Computed values

We ran r²SCAN on Li₅O₅Ta (C2/m) and found that its aa component of the lattice thermal conductivity tensor at 300 K (BTE with r2SCAN force constants) is 3.78 W m⁻¹ K⁻¹, its lattice thermal conductivity along the b axis at 300 K (BTE, r2SCAN) is 7.82 W m⁻¹ K⁻¹, its c-axis lattice thermal conductivity at 300 K from the Boltzmann transport equation with r2SCAN is 3.77 W m⁻¹ K⁻¹, its phonon MFP at 50% of cumulative κL at 300 K from the Boltzmann transport equation with r2SCAN is 18.1 nm, its direction-averaged phonon thermal conductivity of the isotopically pure crystal at 300 K from the Boltzmann transport equation with r2SCAN is 5.13 W m⁻¹ K⁻¹ and its 4ph scattering rate Γ_4ph normalised by the total rate for heat-carrying modes at 300 K (BTE with r2SCAN force constants) is 13.3 %.

We ran strained cells' stresses (r2SCAN+rVV10) on Be₂MgTe₃ (Cc) and found that its longitudinal elastic constant cl (input to AMSET) is 88 GPa.

When Ir₂RuTe₆ (C2/m) (temperature: 300) is calculated with Boltzmann equation in the hybrid HSE06 (remark: without scattering by electrons; metallic, and in good metals electrons carry most of the heat; the lattice part leaves out scattering by electrons, so may be too high), the average lattice thermal conductivity at 300 K from the Boltzmann transport equation (HSE06) is 17.26 W m⁻¹ K⁻¹, the HSE06 Boltzmann-transport lattice thermal conductivity κl along the poorest-conducting direction at 300 K is 9.38 W m⁻¹ K⁻¹ and the κL anisotropy (max/min) at 300 K from the HSE06 phonon BTE is 3.20.

When the (01-12) surface of CaIrF6 (R-3) is calculated with r²SCAN, the surface formation energy is 0.32 J/m².

We ran r²SCAN on CGaTi₂ MAX phase (P6₃/mmc) and found that its D_calc is 5.41 g/cm³, its decomposition energy ΔEd (compound minus competing phases) is -18 meV atom⁻¹, its cohesive energy Ec is 5.80 eV per atom and its density of states at the Fermi energy is 0.31 per eV per atom.

We ran r²SCAN on Ca6Mg2O (Fm-3m) and found that its lowest principal value of ρe-ph at 300 K from r2SCAN with any correction for spin-orbit interaction is 34.81 micro-ohm cm.

We ran r²SCAN on AlO₆Pt₂ (Pnnm) and found that its D_calc is 9.11 g/cm³, its decomposition energy ΔEd (compound minus competing phases) is 60 meV atom⁻¹, its cohesive energy Ec is 4.83 eV per atom and its density of states at the Fermi energy is 0.41 per eV per atom.

We ran HSE06 on Mg₆S₅Se (C2/m) and found that its theoretical minimum direct band gap is 3.63 eV, its D_calc is 2.96 g/cm³ and its decomposition energy ΔEd (compound minus competing phases) is 10 meV atom⁻¹.

We ran r²SCAN on Ca₂Ge₃Pt (P6/mmm) and found that its reflectance contrast between polarisations at 555 nm is 25 points.

When Ge₂Ni₄Y (Pnma) is calculated with r²SCAN, the mean atomic volume is 14.0 Å³/atom.

When SeZn (F-43m) is measured, the thermal conductivity is 18 W/(m K) (300 K, CVD material). We ran Boltzmann equation in r2SCAN on SeZn and found that its wave-like tunneling fraction of the lattice thermal conductivity at 300 K from the Boltzmann transport equation with r2SCAN is 1.00 %, its max/min LTC anisotropy at 300 K (DFT-r2SCAN + BTE) is 1.00, its lattice contribution to the thermal conductivity along the least conducting axis at 300 K, calculated by solving the BTE with the r²SCAN functional is 19.69 W m⁻¹ K⁻¹, its mean relative phonon linewidth at 300 K (BTE, r2SCAN) is 1.00 % and its r²SCAN-calculated mean κph at 300 K is 19.7 W m⁻¹ K⁻¹.

When BaCu2Se2 (Pnma) is calculated with r2SCAN+rVV10, the largest eigenvalue of κ_lat (r2SCAN, phonon BTE, T = 300 K) is 1.01 W m⁻¹ K⁻¹.